Computed values

Task: estimate the r2SCAN+rVV10 result for a surface O atom (bonded to 3 Al, and to Mg of the adsorbate; 2.6 Å below the adsorbate-free surface's top heavy atom; one of 2 alike) beside intact adsorbed MgCp2 on a-Al2O3 with OH coverage of 7.2 nm⁻² (coverage 0.90 per nm²) (remark: one small patch, and a learned potential made the glass; the surface is metastable, as it has a lower form; partly dissociated, with a bond stretched by over 18%; a bond of the surface opens).
Answer: smallest bonded O–Al distance 1.78 Å, maximum O–Al bond length 2.02 Å and O–Mg(ads) bond length 2.27 Å